DFT results

According to r²SCAN+rVV10, a shorted parallel-plate capacitor made of (0001)-oriented WZ Al₀.₆₇Sc₀.₃₃N and (111)-oriented, titanium-terminated TiN electrodes (monodomain layer 16 cation planes thick, lower-fraction cation ordered into zigzag chains, abrupt junctions, B1-phase TiN strained to be commensurate with the layer, plane index rising toward the interface P points to) (remark: not checked against measurements; the electrode is strained by up to 5.6%) has a mean Bader charge per cation in cation plane 13 of 2.23 e, a mean Bader charge per cation in cation plane 14 of 2.23 e, a mean Bader charge per cation in cation plane 15 of 2.23 e and a mean Bader charge per cation in cation plane 16 of 1.75 e.
At the r²SCAN+rVV10 level, a short-circuited SrRuO₃/PbTiO₃/SrRuO₃ (001) capacitor with a tetragonal P4mm film and SrO-terminated electrodes (17 cation planes thick, ending in TiO2, cubic perovskite SrRuO3 strained to fit the film, abrupt single-domain model, with Zr in place of all the outermost cations at its top interface, polarized away from the top interface, planes counted from the interface that the polarization points away from) (remark: not checked against measurements) shows a mean Bader charge per cation in cation plane 13 of 2.31 e, a mean Bader charge per cation in cation plane 14 of 1.43 e, a mean Bader charge per cation in cation plane 15 of 2.30 e, a mean Bader charge per cation in cation plane 16 of 1.43 e and a mean Bader charge per cation in cation plane 17 of 2.28 e.
According to r²SCAN+rVV10, a short-circuited Pt(001)/BaTiO₃(001)/Pt(001) capacitor with a tetragonal P4mm film (17 cation planes thick, ending in BaO, at -3% biaxial strain, fcc Pt strained to fit the film, single domain, planes counted from the interface that the polarization points away from) (remark: not checked against measurements; an interface reacted) has a mean Bader charge per cation in cation plane 13 of 1.56 e, a mean Bader charge per cation in cation plane 14 of 2.27 e, a mean Bader charge per cation in cation plane 15 of 1.56 e, a mean Bader charge per cation in cation plane 16 of 2.26 e and a mean Bader charge per cation in cation plane 17 of 1.53 e.
At the r²SCAN+rVV10 level, a RhAl(001)/KNbO₃(001)/RhAl(001) capacitor (P4mm film, Rh-terminated electrodes) under short-circuit boundary conditions (17 cation-containing layers counted from one interface to the other in the polarization direction, KO facing the electrodes, RhAl of CsCl type strained into registry with the film, atomically abrupt, monodomain) (remark: not checked against measurements; the electrode is strained by up to 5.6%) shows a mean Bader charge per cation in cation plane 13 of 0.83 e, a mean Bader charge per cation in cation plane 14 of 2.86 e, a mean Bader charge per cation in cation plane 15 of 0.83 e, a mean Bader charge per cation in cation plane 16 of 2.82 e and a mean Bader charge per cation in cation plane 17 of 0.78 e.
At the r²SCAN+rVV10 level, a short-circuited Pt(001)/KNbO₃(001)/Pt(001) capacitor with a tetragonal P4mm film (17 cation planes thick, ending in KO, fcc Pt strained to fit the film, abrupt single-domain model, planes counted from the interface that the polarization points away from) (remark: not checked against measurements) shows a mean Bader charge per cation in cation plane 13 of 0.83 e, a mean Bader charge per cation in cation plane 14 of 2.86 e, a mean Bader charge per cation in cation plane 15 of 0.83 e, a mean Bader charge per cation in cation plane 16 of 2.82 e and a mean Bader charge per cation in cation plane 17 of 0.80 e.
According to r²SCAN+rVV10, a shorted capacitor of tetragonal (P4mm) BaTiO3 (001) between Au(001) electrodes (16 cation planes thick, ending in TiO2 below and BaO above, fcc Au strained to fit the film, abrupt single-domain model, polarized toward the top interface, reached by spontaneous reversal from the opposite polarity, planes counted from the interface that the polarization points away from) (remark: not checked against measurements) has a mean Bader charge per cation in cation plane 13 of 2.29 e, a mean Bader charge per cation in cation plane 14 of 1.57 e, a mean Bader charge per cation in cation plane 15 of 2.28 e and a mean Bader charge per cation in cation plane 16 of 1.56 e.
At the r²SCAN+rVV10 level, an IrAl(001)/BaTiO₃(001)/IrAl(001) capacitor (P4mm film, Ir-terminated electrodes) under short-circuit boundary conditions (16 cation planes thick, ending in TiO2 below and BaO above, CsCl-type IrAl strained to fit the film, abrupt single-domain model, polarized away from the top interface, planes counted from the interface that the polarization points away from) (remark: not checked against measurements; the electrode is strained by up to 6.2%) shows a mean Bader charge per cation in cation plane 13 of 1.56 e, a mean Bader charge per cation in cation plane 14 of 2.28 e, a mean Bader charge per cation in cation plane 15 of 1.57 e and a mean Bader charge per cation in cation plane 16 of 2.06 e.
At the r²SCAN+rVV10 level, a short-circuited Rh(001)/BaTiO₃(001)/Rh(001) capacitor with a tetragonal P4mm film (17 cation planes thick, ending in TiO2, fcc Rh strained to fit the film, abrupt single-domain model, planes counted from the interface that the polarization points away from) (remark: not checked against measurements) shows a mean Bader charge per cation in cation plane 13 of 2.29 e, a mean Bader charge per cation in cation plane 14 of 1.56 e, a mean Bader charge per cation in cation plane 15 of 2.29 e, a mean Bader charge per cation in cation plane 16 of 1.57 e and a mean Bader charge per cation in cation plane 17 of 2.05 e.
According to r²SCAN+rVV10, a short-circuited SrMoO₃/PbTiO₃/SrMoO₃ (001) capacitor with a tetragonal P4mm film and SrO-terminated electrodes (17 cation planes thick, ending in TiO2, cubic perovskite SrMoO3 strained to fit the film, abrupt single-domain model, planes counted from the interface that the polarization points away from) (remark: not checked against measurements) has a mean Bader charge per cation in cation plane 13 of 2.29 e, a mean Bader charge per cation in cation plane 14 of 1.43 e, a mean Bader charge per cation in cation plane 15 of 2.27 e, a mean Bader charge per cation in cation plane 16 of 1.42 e and a mean Bader charge per cation in cation plane 17 of 2.24 e.
At the r²SCAN+rVV10 level, a short-circuited SrIrO₃/PbTiO₃/SrIrO₃ (001) capacitor with a tetragonal P4mm film and SrO-terminated electrodes (17 cation planes thick, ending in TiO2, cubic perovskite SrIrO3 strained to fit the film, abrupt single-domain model, planes counted from the interface that the polarization points away from) (remark: not checked against measurements) shows a mean Bader charge per cation in cation plane 13 of 2.31 e, a mean Bader charge per cation in cation plane 14 of 1.44 e, a mean Bader charge per cation in cation plane 15 of 2.31 e, a mean Bader charge per cation in cation plane 16 of 1.43 e and a mean Bader charge per cation in cation plane 17 of 2.29 e.
At the r²SCAN+rVV10 level, a short-circuited LaNiO₃/KNbO₃/LaNiO₃ (001) capacitor with a tetragonal P4mm film and LaO-terminated electrodes (17 cation planes thick, ending in NbO2, cubic perovskite LaNiO3 strained to fit the film, abrupt single-domain model, planes counted from the interface that the polarization points away from) (remark: not checked against measurements) shows a mean Bader charge per cation in cation plane 13 of 2.82 e, a mean Bader charge per cation in cation plane 14 of 0.83 e, a mean Bader charge per cation in cation plane 15 of 2.84 e, a mean Bader charge per cation in cation plane 16 of 0.83 e and a mean Bader charge per cation in cation plane 17 of 2.78 e.
According to r²SCAN+rVV10, a short-circuited Cr(001)/PbTiO₃(001)/Cr(001) capacitor with a tetragonal P4mm film (17 cation planes thick, ending in TiO2, bcc Cr strained to fit the film, abrupt single-domain model, planes counted from the interface that the polarization points away from) (remark: not checked against measurements) has a mean Bader charge per cation in cation plane 13 of 2.29 e, a mean Bader charge per cation in cation plane 14 of 1.43 e, a mean Bader charge per cation in cation plane 15 of 2.28 e, a mean Bader charge per cation in cation plane 16 of 1.44 e and a mean Bader charge per cation in cation plane 17 of 1.81 e.
At the r²SCAN+rVV10 level, a shorted capacitor of tetragonal (P4mm) PbTiO3 (001) between Pt(001) electrodes (21 cation planes thick, ending in TiO2, fcc Pt strained to fit the film, abrupt single-domain model, planes counted from the interface that the polarization points away from) (remark: not checked against measurements) shows a mean Bader charge per cation in cation plane 13 of 2.29 e, a mean Bader charge per cation in cation plane 14 of 1.43 e, a mean Bader charge per cation in cation plane 15 of 2.29 e, a mean Bader charge per cation in cation plane 16 of 1.43 e, a mean Bader charge per cation in cation plane 17 of 2.29 e and a mean Bader charge per cation in cation plane 18 of 1.43 e.
At the r²SCAN+rVV10 level, a short-circuited SrRuO₃/BaTiO₃/SrRuO₃ (001) capacitor with a tetragonal P4mm film and RuO₂-terminated electrodes (17 cation planes thick, ending in BaO, cubic perovskite SrRuO3 strained to fit the film, abrupt single-domain model, with La in place of all the outermost cations at its top interface, polarized away from the top interface, reached by spontaneous reversal from the opposite polarity, planes counted from the interface that the polarization points away from) (remark: not checked against measurements) shows a mean Bader charge per cation in cation plane 13 of 1.56 e, a mean Bader charge per cation in cation plane 14 of 2.29 e, a mean Bader charge per cation in cation plane 15 of 1.56 e, a mean Bader charge per cation in cation plane 16 of 2.28 e and a mean Bader charge per cation in cation plane 17 of 1.56 e.
At the r²SCAN+rVV10 level, an IrAl(001)/PbTiO₃(001)/IrAl(001) capacitor (P4mm film, Ir-terminated electrodes) under short-circuit boundary conditions (16 cation planes thick, ending in TiO2 below and PbO above, CsCl-type IrAl strained to fit the film, abrupt single-domain model, polarized away from the top interface, planes counted from the interface that the polarization points away from) (remark: not checked against measurements; the electrode is strained by up to 8.3%) shows a mean Bader charge per cation in cation plane 13 of 1.43 e, a mean Bader charge per cation in cation plane 14 of 2.29 e, a mean Bader charge per cation in cation plane 15 of 1.43 e and a mean Bader charge per cation in cation plane 16 of 2.03 e.
At the r²SCAN+rVV10 level, a short-circuited LaNiO₃/PbZr₀.₅Ti₀.₅O₃/LaNiO₃ (001) capacitor with a tetragonal P4mm film and NiO₂-terminated electrodes (17 cation planes thick, ending in PbO, ordered alloy, cubic perovskite LaNiO3 strained to fit the film, abrupt single-domain model, planes counted from the interface that the polarization points away from) (remark: not checked against measurements; the electrode is strained by up to 5.1%) shows a mean Bader charge per cation in cation plane 13 of 1.40 e, a mean Bader charge per cation in cation plane 14 of 2.46 e, a mean Bader charge per cation in cation plane 15 of 1.40 e, a mean Bader charge per cation in cation plane 16 of 2.46 e and a mean Bader charge per cation in cation plane 17 of 1.38 e.
According to r²SCAN+rVV10, a short-circuited Ag(001)/PbZr₀.₅Ti₀.₅O₃(001)/Ag(001) capacitor with a tetragonal P4mm film (17 cation planes thick, ending in (Zr,Ti)O2, ordered alloy, fcc Ag strained to fit the film, abrupt single-domain model, planes counted from the interface that the polarization points away from) (remark: not checked against measurements) has a mean Bader charge per cation in cation plane 13 of 2.46 e, a mean Bader charge per cation in cation plane 14 of 1.40 e, a mean Bader charge per cation in cation plane 15 of 2.46 e, a mean Bader charge per cation in cation plane 16 of 1.40 e and a mean Bader charge per cation in cation plane 17 of 2.29 e.
According to r²SCAN+rVV10, a NiAl(001)/BaTiO₃(001)/NiAl(001) capacitor (P4mm film, Ni-terminated electrodes) under short-circuit boundary conditions (17 cation-containing layers counted from one interface to the other in the polarization direction, TiO₂ facing the electrodes, NiAl of CsCl type strained into registry with the film, atomically abrupt, monodomain) (remark: not checked against measurements) has a mean Bader charge per cation in cation plane 13 of 2.29 e, a mean Bader charge per cation in cation plane 14 of 1.56 e, a mean Bader charge per cation in cation plane 15 of 2.28 e, a mean Bader charge per cation in cation plane 16 of 1.56 e and a mean Bader charge per cation in cation plane 17 of 2.07 e.
According to r²SCAN+rVV10, a shorted capacitor of tetragonal (P4mm) KNbO3 (001) between SrO-ended SrNbO3(001) electrodes (17 cation planes thick, ending in NbO2, cubic perovskite SrNbO3 strained to fit the film, abrupt single-domain model, planes counted from the interface that the polarization points away from) (remark: not checked against measurements) has a mean Bader charge per cation in cation plane 13 of 2.80 e, a mean Bader charge per cation in cation plane 14 of 0.83 e, a mean Bader charge per cation in cation plane 15 of 2.78 e, a mean Bader charge per cation in cation plane 16 of 0.83 e and a mean Bader charge per cation in cation plane 17 of 2.72 e.
At the r²SCAN+rVV10 level, a short-circuited Ag(001)/BaTiO₃(001)/Ag(001) capacitor with a tetragonal P4mm film (16 cation planes thick, ending in TiO2 below and BaO above, fcc Ag strained to fit the film, abrupt single-domain model, polarized toward the top interface, planes counted from the interface that the polarization points away from) (remark: not checked against measurements) shows a mean Bader charge per cation in cation plane 13 of 2.28 e, a mean Bader charge per cation in cation plane 14 of 1.56 e, a mean Bader charge per cation in cation plane 15 of 2.27 e and a mean Bader charge per cation in cation plane 16 of 1.54 e.
According to r²SCAN+rVV10, a shorted capacitor of tetragonal (P4mm) PbZr0.5Ti0.5O3 (001) between Pt(001) electrodes (17 cation planes thick, ending in PbO, ordered alloy, fcc Pt strained to fit the film, abrupt single-domain model, planes counted from the interface that the polarization points away from) (remark: not checked against measurements) has a mean Bader charge per cation in cation plane 13 of 1.40 e, a mean Bader charge per cation in cation plane 14 of 2.46 e, a mean Bader charge per cation in cation plane 15 of 1.40 e, a mean Bader charge per cation in cation plane 16 of 2.45 e and a mean Bader charge per cation in cation plane 17 of 1.12 e.
According to r²SCAN+rVV10, a shorted TiN/KNbO₃/TiN ferroelectric capacitor (tetragonal P4mm film, all layers (001)-oriented) (17 cation planes thick, ending in NbO2, rock-salt TiN strained to fit the film, abrupt single-domain model, planes counted from the interface that the polarization points away from) (remark: not checked against measurements; the electrode is strained by up to 6.0%) has a mean Bader charge per cation in cation plane 13 of 2.84 e, a mean Bader charge per cation in cation plane 14 of 0.83 e, a mean Bader charge per cation in cation plane 15 of 2.82 e, a mean Bader charge per cation in cation plane 16 of 0.83 e and a mean Bader charge per cation in cation plane 17 of 2.44 e.
At the r²SCAN+rVV10 level, a shorted capacitor of tetragonal (P4mm) PbTiO3 (001) between V(001) electrodes (17 cation planes thick, ending in TiO2, bcc V strained to fit the film, abrupt single-domain model, planes counted from the interface that the polarization points away from) (remark: not checked against measurements; the electrode is strained by up to 7.9%) shows a mean Bader charge per cation in cation plane 13 of 2.28 e, a mean Bader charge per cation in cation plane 14 of 1.42 e, a mean Bader charge per cation in cation plane 15 of 2.26 e, a mean Bader charge per cation in cation plane 16 of 1.43 e and a mean Bader charge per cation in cation plane 17 of 1.75 e.
According to r²SCAN+rVV10, a short-circuited SrVO₃/BaTiO₃/SrVO₃ (001) capacitor with a tetragonal P4mm film and VO₂-terminated electrodes (17 cation planes thick, ending in BaO, cubic perovskite SrVO3 strained to fit the film, abrupt single-domain model, planes counted from the interface that the polarization points away from) (remark: not checked against measurements) has a mean Bader charge per cation in cation plane 13 of 1.56 e, a mean Bader charge per cation in cation plane 14 of 2.30 e, a mean Bader charge per cation in cation plane 15 of 1.56 e, a mean Bader charge per cation in cation plane 16 of 2.28 e and a mean Bader charge per cation in cation plane 17 of 1.56 e.